Calculated properties

HSE06 on r2SCAN+rVV10 geometries run on freestanding (010)-oriented HfO2 thin film 5 cation layers thick, cut from the ferroelectric orthorhombic Pca2_1 phase, polar axis ∥ c, adsorbate-free (remark: not checked against measurements) finished: parent bulk phase energy with the monoclinic (P21/c) bulk set to zero = 72.4 meV per cation